- amorphous SiO₂ with a methylated surface, used as a model of SiOCH, having 2.8 Si-CH₃ and 1.4 OH per square nanometer, reaction O-H* + MoO2Cl2 → O-MoO2Cl* + HCl at a full inhibitor layer of trimethoxy(propyl)silane (bound by Si(nPr)(OMe)3 + H* → SiC5H13O2* + CH4O; 0.7 per nm²), surface cell area 1.45 nm²: ωB97M-V//r²SCAN+rVV10 (remark: not checked against measurements; one patch of a glass that a learned potential made; the slab may have a lower form) E_TS − E(separated reactants) 0.65 eV, energy barrier with respect to the adsorbed state 1.23 eV, ΔE, separated reactants → adsorbed products -0.11 eV, net reaction energy with reactants and products at infinite separation 0.25 eV